Simulation summary

crystal	symmetry	case	theory	result
Ti3SnC	Cmcm	(010) surface, ending in Sn over 2 Ti	r2SCAN meta-GGA	shift of the outer Sn atoms toward the vacuum, relative to the slab midplane -0.08 Å
SrCaCrF7	Pnma	(001) surface, ending in Ca over 2 F	r2SCAN+U	shift of the outer Ca atoms toward the vacuum, relative to the slab midplane -0.34 Å
strontium ruthenium oxide SrRu3O9	P2_1/m	(021) slab, top layer half a plane of O, then O, O, Ru2O, 3 O, O, SrO, 2 Ru, SrO, O, 3 O, Ru2O, O, O, 2 O and O	r2SCAN meta-GGA	shift of the outer O atoms toward the vacuum, relative to the slab midplane -0.42 Å
Ag2GeO3	P212121	(011) surface, ending in Ag over half a plane of Ag and O	r2SCAN meta-GGA	shift of the outer Ag atoms toward the vacuum, relative to the slab midplane -0.61 Å
hafnium tantalum nitride Hf3TaN	Pm-3m	(110) slab, top layer half a plane of Hf, then HfTaN	r2SCAN meta-GGA	shift of the outer Hf atoms toward the vacuum, relative to the slab midplane -0.42 Å
cubic NiO	-	(100) slab, top layer NiO, then NiO	r2SCAN+U	shift of the outer O atoms toward the vacuum, relative to the slab midplane -0.01 Å; shift of the outer Ni atoms toward the vacuum, relative to the slab midplane -0.03 Å
FeSrP2O7	P2_1/c	(011) slab, top layer Sr, then half a plane of O, Fe and O	r2SCAN+U	shift of the outer Sr atoms toward the vacuum, relative to the slab midplane -0.45 Å
intermetallic NiAuBi2	P-3m1	(10-11) slab, top layer half a plane of Ni, then Bi	r2SCAN meta-GGA	shift of the outer Ni atoms toward the vacuum, relative to the slab midplane -0.79 Å
barium holmium palladium oxide BaHo2PdO5	P4/mbm	(100) slab, top layer Ho, then 2 O	r2SCAN meta-GGA	shift of the outer Ho atoms toward the vacuum, relative to the slab midplane -0.29 Å
Na2S2O6·2H2O	Pnma	(010) slab, top layer H, then H (out of NaH), O, Na (out of NaH) and 2 O	r2SCAN meta-GGA	shift of the outer H atoms toward the vacuum, relative to the slab midplane -0.08 Å
Ca3Pd2P4	C2/m	(001) surface, ending in P over Ca	r2SCAN meta-GGA	shift of the outer P atoms toward the vacuum, relative to the slab midplane -0.16 Å
Sr3Mg2In	P-3m1	(10-10) surface, ending in Sr2MgIn over Sr2Mg2	r2SCAN meta-GGA	shift of the outer Mg atoms toward the vacuum, relative to the slab midplane -0.17 Å; shift of the outer In atoms toward the vacuum, relative to the slab midplane -0.52 Å